compound  space group  system  experiment  theory  workfunction [eV]
orthorhombic ErIrP  Pnma  (112) surface  -  DFT-r2SCAN  3.61
orthorhombic Zr₂Ni₃Si₄  Cmce  (101) surface, treated as non-magnetic  -  DFT-r2SCAN  4.36
Sr3Bi2O  Cmcm  (150) surface  -  DFT-r2SCAN  3.33
rhombohedral Y₂PS  R3̄m  (101̄4) surface  -  DFT-r2SCAN  2.67
orthorhombic Cr₃B₄  Immm  (112) surface  Cr3B4 (Immm): work function 3.14 eV (298 K)  DFT-r2SCAN  4.92
tetragonal CaCr₄C₄  I4/m  (110) surface  -  r²SCAN+rVV10  2.15
monoclinic NbV₅C₃  C2/m  (010) surface  -  r²SCAN+rVV10  3.55
tetragonal FeCo₃Ga₂  P4/mmm  (102) surface  -  DFT-r2SCAN  4.37
cubic Fe₂IrGa  F4̄3m  (110) surface  -  DFT-r2SCAN  4.80
hexagonal CaNi₄B  P6/mmm  (101̄1) surface, treated as non-magnetic  -  DFT-r2SCAN  3.59
monoclinic TiV₄W  C2/m  (011) surface  -  DFT-r2SCAN  3.66
Hf4NiGa  P4/mcc  (201) surface  -  DFT-r2SCAN  3.81
orthorhombic TiV₂Ga  Cmcm  (010) surface  -  DFT-PBEsol  3.87
hexagonal Hf₂Se (dihafnium selenide)  P6₃/mmc  (0001) surface  -  r²SCAN+rVV10  4.97
tetragonal Ta₄NiB  P4/mcc  (211) surface, treated as non-magnetic  -  DFT-r2SCAN  4.48
AuGeTe  P213  (100) surface  -  r²SCAN+rVV10  4.72
trigonal HgSb₂  P3̄m1  (0001) surface  -  DFT-r2SCAN  4.12
tetragonal BiIn₃Te₄  I4/mmm  (101) surface  -  r²SCAN+rVV10  4.39
SrRu3O9  P21/m  (010) surface  -  DFT-r2SCAN  5.13
orthorhombic Tl₂PbSb  Pbcm  (100) surface  -  r²SCAN+rVV10  3.78
Nb2Co3Ga  P63/mmc  (10-10) surface  -  DFT-r2SCAN  4.53
tetragonal NbZn₂Ga  P4/mmm  (112) surface  -  r²SCAN+rVV10  4.31
cubic FePdSb₆  Pn3̄  (100) surface, treated as non-magnetic  -  DFT-r2SCAN  4.57
Ti5Si4  Pnma  (101) surface  -  DFT-r2SCAN  4.11
hexagonal Zr₅BBi₃  P6₃/mcm  (112̄0) surface  -  DFT-r2SCAN  4.10
cubic SrAuGa  P2₁3  (100) surface  -  r²SCAN+rVV10  3.15
tetragonal GdNiGa₃Ge  I4/mmm  (118) surface  -  DFT-r2SCAN  3.89
Hf4Zn2O  C2/m  (100) surface  -  DFT-r2SCAN  4.03
FeB-type YPt  Pnma  (210) surface  -  r²SCAN+rVV10  3.47
Ni2ZnSb  Fm-3m  (331) surface, no spin  -  DFT-r2SCAN  4.70
HfTaSe  P4/nmm  (001) surface  -  DFT-r2SCAN  4.01
rhombohedral Sc₅C  R3̄m  (011̄2) surface  -  DFT-r2SCAN  3.20